Computed values

| Compound | Symmetry | Functional | Remark | Formation energy [eV per atom] | experiment |
|---|---|---|---|---|---|
| gamma2-Mn5Al8 | R3m | WC | doubtful: it includes the strain energy of another functional's geometry | -0.13 | formation enthalpy = -40.8 kcal/mol (298 K) |
| Mg6NiO8 | Fm-3m | PBEsol | - | -2.40 | - |
| B2PSb | R3m | r2SCAN-L | - | 0.09 | - |
| monoclinic Bi2Te2Se | #11 | LDA | doubtful: it includes the strain energy of another functional's geometry | -0.14 | Bi2Te2Se (R-3m): formation enthalpy = -112 kJ/mol, or -0.232 eV/atom |
| tetragonal Al2RhIr3W2 | #107 | PBEsol | - | -0.62 | - |
| MgAs2P2 | P21/c | r2SCAN+rVV10 | doubtful: it includes the strain energy of another functional's geometry | -0.31 | - |
| triclinic Hg2Zn2SeTe2S | #1 | PBEsol | - | -0.32 | - |
| monoclinic Mg3SbAs5 | #9 | r2SCAN | - | -0.34 | - |
| tetragonal SnAuNi2 | #139 | PBEsol | - | -0.14 | - |
| tetragonal CrHf2N3 | #139 | PBEsol | - | -1.42 | - |
| CsNa4LiBi2 | P3m1 | PBEsol | - | -0.36 | - |
| monoclinic Bi3Ba2Li8Sb | #6 | LDA | doubtful: it includes the strain energy of another functional's geometry | -0.79 | - |
| ScAsTe | P4/nmm | r2SCAN | - | -1.10 | - |
| Zr4GaPN2 | P-6m2 | PET-OMat-S (machine-learned potential) | - | -1.35 | - |
| orthorhombic RuTiSi | #62 | PBEsol | - | -0.85 | - |
| wurtz-stannite copper zinc silicon sulfide | - | PET-OMat-S+D3(BJ) (machine-learned potential) | - | -0.62 | - |